Computed values

Q: What does r2SCAN+SOC give for electrons in half-Heusler YPdSb (remark: The undoped crystal's own electrons and holes change the coefficient by 10 μV/K or more up to 10¹⁸ per cm³ at 300 K, up to 10²⁰ at 600 K and up to 10²⁰ at 900 K, and the second set's often at heavier doping and lower temperature too. Those values, of which some even have their sign reversed, hang on the gap, and on giving electrons and holes the same relaxation time. HSE06 gives these bands a gap of 0.34 eV)?
A: The thermoelectric power (TEP) at 600 K with doping of 1e+18 per cubic centimetre is 28 μV/K, the thermoelectric power (TEP) at 600 K with doping of 1e+19 per cubic centimetre is -113 μV/K, the thermoelectric power (TEP) at 600 K with doping of 1e+20 per cubic centimetre is -264 μV/K and the thermoelectric power (TEP) at 600 K with doping of 1e+21 per cubic centimetre is -99 μV/K.

Task: estimate the r2SCAN+SOC result for electrons in Zr3Pd4Bi4 (I-42m) (remark: The undoped crystal's own electrons and holes change the coefficient by 10 μV/K or more up to 10¹⁸ per cm³ at 600 K and up to 10¹⁹ at 900 K, and the second set's often at heavier doping and lower temperature too. Those values hang on the gap, and on giving electrons and holes the same relaxation time. HSE06 gives these bands a gap of 0.54 eV).
Answer: thermoelectric power (TEP) at 600 K with doping of 1e+18 per cubic centimetre -288 μV/K, thermoelectric power (TEP) at 600 K with doping of 1e+19 per cubic centimetre -310 μV/K, thermoelectric power (TEP) at 600 K with doping of 1e+20 per cubic centimetre -182 μV/K and thermoelectric power (TEP) at 600 K with doping of 1e+21 per cubic centimetre -102 μV/K